Calculated properties

Formula	Space group	System	Theory	Result
CH4N2Se	P21212, orthorhombic	at 2 GPa	N12	computed lowest direct bandgap 2.977 eV
ScSiO	R-3m, rhombohedral	-	r2SCAN meta-GGA	mean atomic volume 15 Å3/atom
Sr2HfNiO6	P4/mmm	-1.5% biaxial strain in the (110) plane	PET-OMat-S (machine-learned potential)	elastic strain energy 4.820 meV per atom; average of the two in-plane principal stresses (tension taken as positive) -4.053 GPa
Sn2Ge3Se2Te3	Imm2	-	r2SCAN meta-GGA	ΔH_f -0.1 eV/atom